Computed values

Compound & System & Theory & Result \\
\hline
antipolar orthorhombic (Pbca) ZrO2 with La on 12.5% of the cation sites and compensating vacancies on 3.12% of the O sites, with the dopants filling adjacent cation planes in turn, normal to the polar phase's b axis & stress-free, Zr28La4O62 cell & r2SCAN+rVV10 & effective coordination number of La 6.8; mean bond length of La 2.402 Å; effective coordination number of Zr 6.6; mean bond length of Zr 2.147 Å; effective coordination number of O 3.3; mean bond length of O 2.159 Å \\
Hf$_{0.5}$Zr$_{0.5}$O$_2$ in the tetragonal P42/nmc structure with La replacing 6.25% of the cations and F replacing 3.12% of the anions & stress-free, one quasi-random Hf15Zr15La2O62F2 cell & r2SCAN+rVV10 & effective coordination number of La 7.8; mean bond length of La 2.417 Å; effective coordination number of Hf 6.6; mean bond length of Hf 2.139 Å; effective coordination number of Zr 6.6; mean bond length of Zr 2.151 Å \\